First-principles data

bare (110) face of tungsten, reaction MoCp2H2 → MoH(C5H5)2* + H* (MoCp2H2 = bis(cyclopentadienyl)dihydridomolybdenum) at a full inhibitor layer of (dimethylamino)trimethylsilane (bound by SiMe3(NMe2) → SiC5H14N* + ½ H2; 2.0 per nm²), less one molecule per cell,, 1.48 nm² cell by r²SCAN+rVV10 (remark: not checked against measurements; from a constrained structure, not a true saddle) -> transition-state energy relative to the separated reactants -4.16 eV, activation energy Ea referenced to the adsorbed state 0.25 eV, ΔETS, inhibited minus uninhibited surface, each at its best site 0.90 eV
zinc-blende SiGe (space group F-43m), Ag on Si's site, an ordered alloy, in its lowest form at each charge by DFT-HSE06 (remark: the spin is unsure; not checked against measurements) -> ΔE_form at ε_vol = -1.5% (hydrostatic), q = +1, EF at VBM 64 meV, ΔE_form at ε_vol = +1.5% (hydrostatic), q = +1, EF at VBM -64 meV, change in defect formation energy at -1% strain under uniaxial stress along [110] for charge state +1, most favorable orientation, Fermi level at the VBM 35 meV, change in defect formation energy at +1% strain under uniaxial stress along [110] for charge state +1, most favorable orientation, Fermi level at the VBM -15 meV
zinc(II) oxide (ZnO), point defect P_O, charge 0, spin 1/2, about C1 symmetry, nucleus: Zn with 3 O at 1.94 to 1.97 Å and 1 P at 2.27 Å, 2.27 Å from the atom with the most spin by DFT-HSE06 -> ⁶⁷Zn electric quadrupole coupling e²qQ/h 11.5 MHz, EFG asymmetry parameter η 0.73, spin-up minus spin-down electron count in the atom's Voronoi cell 0.057 electrons, integrated s spin density inside the atomic PAW sphere 0.004 electrons, local p-channel spin population (PAW-sphere projection) 0.017 electrons, Nd↑ − Nd↓ in the atom's PAW sphere 0.018 electrons
isolated neutral Rh–Os atom pair, lowest electronic state found by scalar-relativistic r²SCAN -> highest occupied molecular orbital energy at a separation of 1.5 Å -4.03 eV, highest occupied molecular orbital energy at a separation of 1.6 Å -4.10 eV, highest occupied molecular orbital energy at a separation of 1.8 Å -4.56 eV, highest occupied molecular orbital energy at a separation of 2 Å -4.60 eV, highest occupied molecular orbital energy at a separation of 2.2 Å -4.71 eV
amorphous HfO2 with 6.7 OH/nm², reaction O-H* + Hf(NMe2)4 → O-Hf(NMe2)3* + HNMe2 (Hf(NMe2)4 = tetrakis(dimethylamido)hafnium) at a full inhibitor layer of ethanethiol (bound by EtSH + OH* → C2H5S* + H2O; 3.3 per nm²), less one molecule per cell,, 1.19 nm² cell by optB88-vdW//r²SCAN+rVV10 (remark: not checked against measurements; one patch of a glass that a learned potential made) -> reaction energy from the separated reactants to the adsorbed products -2.04 eV
Hf2Si (space group I4/mcm), off-center N on Si's site by DFT-r2SCAN (remark: not checked against measurements) -> formation energy relative to the most stable N site in the extreme Hf-rich limit, where a native defect has zero formation energy 0.00 eV, formation energy relative to the most stable N site in the extreme Si-rich limit, where a native defect has zero formation energy 4.07 eV, defect formation energy relative to the lowest-energy N site, with chemical potentials halfway between their extremes 1.85 eV
parallel bilayer of BN in Ab Ab stacking, at -2% biaxial strain, sites lettered from the bottom, anions in capitals by optB86b-vdW (remark: not checked against measurements; sensitive to the choice of valence shells) -> energy relative to Ab Bc stacking 25.53 meV per unit cell, perpendicular distance between facing atomic planes of neighbouring layers 3.525 angstrom
monoclinic (P21/c) HfO2 with Y on 12.5% of the cation sites and compensating vacancies on 3.12% of the O sites, with the dopants clustered on neighbouring sites, stress-free, Hf28Y4O62 cell by DFT (LDA) (remark: not checked against measurements) -> orientationally averaged ε∞ 4.82
isolated neutral Li–Se atom pair, lowest electronic state found, relative to the separate atoms by scalar-relativistic Hartree-Fock (remark: not checked against measurements) -> two-body interaction energy at 0.8 Å separation 54.53 eV, two-body interaction energy at 0.9 Å separation 36.15 eV, two-body interaction energy at 1 Å separation 24.90 eV, two-body interaction energy at 1.1 Å separation 17.30 eV, two-body interaction energy at 1.2 Å separation 11.84 eV, two-body interaction energy at 1.3 Å separation 7.860 eV
gas-phase reaction CH3NHCN → CH2NCN + H2 by ωB97M(2)//PBE0-D3(BJ) (remark: not checked against measurements) -> ΔH_298K of reaction 127.2 kJ mol⁻¹
a-InGaZnO4 at a low density of 5.24 g/cm³, O atom (of a hydroxyl; neighbours In at 2.12 Å (which has 4 O), In at 2.41 Å (6 O), In at 2.58 Å (5 O); H at 1.006 Å; 1.01 Å from the defect) at an O vacancy holding two H (charge +2; as one H on metal and a hydroxyl; the missing O was bonded to 2 Ga and 1 Zn; nearest metals Ga at 1.9 Å, Ga at 1.9 Å, Zn at 2.6 Å, In at 3.6 Å and Ga at 3.8 Å) by HSE06 on r²SCAN geometries (remark: such values missed their lab check; a learned potential made the glass) -> ¹⁷O quadrupolar coupling constant C_Q -3.85 MHz, EFG asymmetry parameter η 0.68
P42/mnm phase of SnO2 containing 1.7×10²¹ silicon atoms per cm³ in place of 6.25% of its tin atoms, periodic array of neutral dopants, at the undoped r2SCAN lattice, no spin-orbit coupling by HSE06 on r²SCAN geometries (remark: not checked against measurements) -> M_rms·V_cell for dopant scattering of electrons (q = 0.82 Å⁻¹, states 1.90 eV from Ec) 43 eV Å³